DFT results

KAg3Ru2(SO4)6 [P-1], (001) surface by r²SCAN (remark: perhaps lowered by a distortion) → surface energy 0.29 J/m²
CuNi2Te2 [Pmm2], (010) surface, non-spin-polarized by r²SCAN+rVV10 → surface energy 0.52 J/m²
Sc7Ga(AsO4)8 [C2/m], (100) surface by r²SCAN → surface energy 0.92 J/m²
monoclinic WO2 [P21/c], (100) surface by r²SCAN+U → surface energy 1.56 J/m²
AgCuBeSiTe4 [I-4], (110) surface by r²SCAN+rVV10 → surface energy 0.62 J/m²
Ba24HgHf5O34(O2) [P1], (1-11) surface by r²SCAN → surface energy 0.73 J/m²
Cu2TeSe2 [C2], (310) surface by r²SCAN+rVV10 → surface energy 0.36 J/m²
C12A7 (Ca12Al14O33) [I-4], (310) surface by r²SCAN (remark: perhaps lowered by a distortion) → surface energy 1.17 J/m²